| formula | symmetry | system | functional | result |
|---|---|---|---|---|
| Bi1 Ca2 Pd9 | P4/mmm | - | HSE06 | DOS within ~0.4 eV of E$_F$ 0.346 states/eV per atom |
| C5 Ta2 V1 W2 | I4/mmm | neutral interstitial O atom (O$_{i}$), 50-atom cell | PBEsol | DOS within ~0.4 eV of E$_F$ 0.447 states/eV per atom |
| Ag1 Ca2 Ga6 Sn1 | P$\bar{4}$m2 | neutral antisite Sn on the Ga sublattice (Sn$_{Ga}$) (site 3 of 4), 30-atom cell | optB88-vdW | DOS within ~0.4 eV of E$_F$ 0.273 states/eV per atom |
| MnCoFe2Pt4Pd2Ni2 | Pm | - | LDA | DOS within ~0.4 eV of E$_F$ 1.194 states/eV per atom; degree of spin polarisation around E$_F$ -17.49 %; max. atomic spin moment m$_s$ 2.839 Bohr magnetons |
| tungsten digermanide (WGe$_2$) | I4/mmm | - | SOGGA11 | DOS within ~0.4 eV of E$_F$ 0.264 states/eV per atom |
| ordered Zr$_{0.25}$Ti$_{0.75}$N | Cmmm | O replacing N (O$_{N}$) (next to 5 Ti and 1 Zr), 25% O | WC | DOS within ~0.4 eV of E$_F$ 0.390 states/eV per atom |
| La4BiTe7 | P-4m2 | neutral La vacancy (next to 9 Te), 24-atom cell | HISS | DOS within ~0.4 eV of E$_F$ 0.312 states/eV per atom |
| lead dioxide (PbO$_2$) | Pnma | W replacing Pb (W$_{Pb}$), 1 in 8 | r2SCAN | DOS within ~0.4 eV of E$_F$ 0.114 states/eV per atom |